Calculated properties

r2SCAN+rVV10 run on In_3 cluster on monolayer MoSe2, lowest-energy structure lying parallel to the surface finished: shortest intracluster In–In distance = 3.07 angstrom, nearest-neighbor distance to a surface Se atom = 2.79 angstrom, net Bader charge of the cluster = 0.74 e, net Hirshfeld spin moment of the cluster = 0.6 Bohr magnetons, E_adh (vs. isolated cluster at its as-adsorbed geometry, positive if bound) = 1.79 eV